Compound; Space group; Case; Theory; Remark; Result
CaMgGeO4 olivine; -; -; evGW0 from r2SCAN; -; minimum direct band gap (evGW0) 7.16 eV
Na2Se2O7; P-1; -; r2SCAN+rVV10; -; volume 13.6 Å³/atom
Zr5Al3N(11-21); P6_3/mcm; -; PBEsol; -; surface formation energy 2.00 J m-2
Mn2Pt5Ge; Pbam; -; r2SCAN; -; "maximum atomic magnetic moment μ_max 4.15 μ_B; μ0M 0.00 T; magnitude of the spin polarization at the Fermi level 0.00 %; energy advantage of parallel spin alignment over the best alternative arrangement -43 meV per magnetic atom"
Sr2Mg(PO4)2; P21/c; -; r2SCAN; -; magnetic moment per atom 0.00 μB/atom
Pt5Ge2(100); C2/c; -; r2SCAN; -; work function 4.99 eV
MgHg2S3; Imm2; -; r2SCAN+rVV10; -; theoretical smallest direct gap 0.93 eV
Nd4V5Si4O22; P-1; -; r2SCAN+U; "4f moments left out; the magnetic order is undecided"; "maximum atomic magnetic moment μ_max 1.53 μ_B; μ0M 0.26 T; energy advantage of parallel spin alignment over the best alternative arrangement 0.0 meV per magnetic atom"
FeNi5; C2/m; (310) surface; r2SCAN; -; work function 4.93 eV
Zr3SiC; Cmcm; -; r2SCAN; -; volume 17.3 Å³/atom
HfZr4O; C2/c; interstitial He atom; r2SCAN; -; "single-atom helium binding energy in the host -2.43 eV; volume occupied by a single inserted He atom 6.3 Å^3; net spin moment change of the simulation cell after inserting one helium atom 0.00 μ_B"
Sc2CuAl3; R-3m; -; r2SCAN; -; volume 17.0 Å³/atom